Calculated properties

Formula, Symmetry, System, Theory, Remark, Seebeck coefficient at 600 K (doping 1e+18 per cm³) [μV/K], Seebeck coefficient at 600 K (doping 1e+19 per cm³) [μV/K], Seebeck coefficient at 600 K (doping 1e+20 per cm³) [μV/K], Seebeck coefficient at 600 K (doping 1e+21 per cm³) [μV/K]
Sr5(AsO4)3F, P63/m, holes, HSE06 + spin-orbit coupling, "The holes are so heavy that they may hop rather than move in bands, which the calculation assumes", 814, 616, 418, 222